Simulation summary

## monolayer GeS (SnS type), at -4% biaxial strain, uniform polarization reversal at fixed lattice, s is the path length over all atoms
r2SCAN+rVV10 results
remark: not checked against measurements; the gap closes away from the polar form, so it's sensitive to the k-mesh
E(s = 0.18 Å) − E(s = 0): 67.2 meV per 4-atom cell
E(s = 0.37 Å) − E(s = 0): 326.7 meV per 4-atom cell
E(s = 0.56 Å) − E(s = 0): 491.7 meV per 4-atom cell
E(s = 0.83 Å) − E(s = 0): 314.1 meV per 4-atom cell
E(s = 1.25 Å) − E(s = 0): 247.0 meV per 4-atom cell